## Li₂MgPb (space group Fm3̄m, no. 225), neutral lead-site vacancy, 32-atom cell
SCAN results
remark: doubtful
average DOS within approximately ±0.4 eV of the Fermi level: 0.247 states/eV per atom

## WN (space group P6₃mc, no. 186), (101̄0) surface, 7.6 Å film
DFT (PBE) results
work function φ: 4.34 eV
lab value: WN (phase not stated): work function 5 eV

## Sc₂Ni₂Sn (space group P4/mbm, no. 127), neutral tin-site vacancy, 30-atom cell
r2SCAN meta-GGA results
average DOS within approximately ±0.4 eV of the Fermi level: 0.628 states/eV per atom

## GeCr2SiSe6 (space group R3), sheet, 2 layers
HSEsol results
largest atomic spin magnetic moment: 3.112 μB

## Ge7Si9 (space group P3m1)
r2SCAN meta-GGA results
cell parameter a: 3.898 Å
c-axis length: 25.78 Å

## ordered W₀.₅Mo₀.₅Se₂ (space group Pmma, no. 51), sheet, 2 layers
PET-MAD-S 1.6+D3(BJ) (machine-learned potential) results
cleavage energy E_cl: 0.46 J/m^2

## MgTaNbO₆ (space group P4₂nm, no. 102), (100) surface, 7.2 Å film
DFT (PBEsol) results
remark: doubtful: it includes the strain energy of another functional's geometry
γ_surf: 1.22 J/m^2

## MgZn₂O₃ (space group Cmc2₁, no. 36), neutral zinc-site vacancy (site 1 of 2), 24-atom cell
DFT (PBE) results
total magnetization of the cell: 1.999 μB
largest atomic spin magnetic moment: 0.370 μB

## WMo₂AlN₄ (space group Cm, no. 8), (010) surface, 6.2 Å film
PET-OMat-S (machine-learned potential) results
γ_surf: 1.21 J/m^2

## ordered In₀.₇₅Ga₀.₂₅Sb₀.₂₅P₀.₇₅ (space group R3m, no. 160)
MACE-MPA-0 (machine-learned potential) results
volume per atom: 27.3 A^3/atom

## LaBi₂GaBr₃ (space group P4/mmm, no. 123)
PET-OMAD-S (machine-learned potential) results
highest Γ-point phonon frequency of the simulation cell: 150.4 cm^-1

## Co₇AuIn₄ (space group P2/m, no. 10), aluminum dopant on an indium site (next to 1 Au, 10 Co and 3 In), 1 in 8
DFT (PBEsol) results
average DOS within approximately ±0.4 eV of the Fermi level: 1.155 states/eV per atom
spin polarization around the Fermi energy: -54.03 %
total magnetization of the cell: 14.4 μB
largest atomic spin magnetic moment: 1.894 μB

## ordered Ga₀.₅Al₀.₅N (space group Pm, no. 6), oxygen dopant on a nitrogen site (site 6 of 6), 1 in 12
DFT (PBEsol) results
cell parameter a: 5.097 Å
unit cell dimension b: 2.942 Å
c-axis length: 7.244 Å
mean dopant–neighbour distance over the 6 closest atoms: 2.151 Å
relative change in volume per atom: 2.259 %

## rutile VO₂ (space group P4₂/mnm, no. 136), (100) surface, 9.2 Å film
DFT-LDA results
net magnetic moment μ: 0.33 μB per atom

## ordered Sn₀.₅Ge₀.₅O₂ (space group P2₁/c, no. 14), (001) surface, 9.8 Å film
PBE+D3(BJ) results
calculated band gap: 0.89 eV

## B2AsSb (space group P3m1)
DFT (PBEsol) results
volume per atom: 15.7 A^3/atom